First-principles data

Calculations on α-Al2O3(1-102) following HF adsorption on the bare surface to θ = 0.8 nm⁻² (1.22 nm² surface cell) with HSE06//r²SCAN+rVV10 yield an E_vac(modified) − E_vac(unmodified), each relative to the potential deep in the slab of 0.30 eV.
Calculations on bare m-ZrO2(-111) with adsorbed Co(CO)3(NO) (not dissociated, surface concentration 0.75E14 cm-2) with r²SCAN+rVV10 yield a shortest bond length between an O atom of the adsorbate and an Zr atom of the surface of 2.18 Å, a shortest bond length between an C atom of the adsorbate and an O atom of the surface of 1.32 Å, a largest C-O bond length change upon adsorption of 0.131 Å, a largest Co-C bond length change upon adsorption of 0.107 Å and a largest N-O bond length change upon adsorption of 0.063 Å.
Calculations on an O atom (bonded to O, and to Ga of the surface) of intact adsorbed O2 on clean GaN(10-10) (adsorbed at a surface density of 1.01 × 10¹⁴ per cm²) with r²SCAN+rVV10 yield an internuclear distance of the oxygen-oxygen bond of 1.48 Å, an adsorbate–substrate bond distance d(O–Ga) of 1.86 Å and a height relative to the topmost heavy atom of the surface before adsorption of 1.7 Å.
Calculations on Mg on B's site next to N on B's site in h-BN [P63/mmc] (at the measured lattice, charge +2, spin 1/2, about C1 symmetry, nucleus: Mg with 4 N at 1.94 to 2.11 Å, part of the defect, 1.97 Å from the atom with the most spin) with HSE06 (remark: the isotropic part lacks core polarization) yield a ²⁵Mg Fermi contact term a_iso of 7.52 MHz and a ²⁵Mg axial hyperfine parameter b (A∥ = a + 2b) of -0.64 MHz.